Simulation summary

the reactant complex of the gas-phase protolysis Mo((CH3)3CN)2(N(CH3)2)2 + CH3OH → Mo((CH3)3CN)2(N(CH3)2)(CH3O) + HN(CH3)2, singlet; ωB97X-D3(BJ); H-N bond distance (bond that forms during the reaction): 2.00 Å; Mayer bond index of the H-N bond that the reaction creates: 0.03
Sb(N(CH3)2)3·CH3OH reactant complex preceding gas-phase protolysis to Sb(N(CH3)2)2(CH3O) + HN(CH3)2, spin-zero state; ωB97X-D3(BJ); H-N bond distance (bond that forms during the reaction): 1.87 Å; Mayer bond index of the H-N bond that the reaction creates: 0.07